First-principles data

| Crystal | Case | Functional | Remark | Ns↑ − Ns↓ in the atom's PAW sphere [electrons] | p spin population ρp inside the atom's PAW sphere [electrons] | d contribution to the atomic spin moment inside the PAW sphere [electrons] |
|---|---|---|---|---|---|---|
| non-crystalline In-Zn oxide of metal composition In:Zn = 1:2 | In atom (neighbours O at 2.13, 2.14, 2.15, 2.15, 2.27 and 2.36 Å; nearest metal Zn at 3.08 Å; 6.1 Å from the defect) at an O vacancy holding one H (charge 0; as H on metal; the missing O was bonded to 4 Zn; nearest metals Zn at 1.7 Å, Zn at 1.8 Å, Zn at 2.3 Å, Zn at 3.2 Å and Zn at 3.4 Å) | HSE06 on r²SCAN geometries | a learned potential made the glass; this form is never the stable one in HSE06 | 0.001 | 0.000 | 0.000 |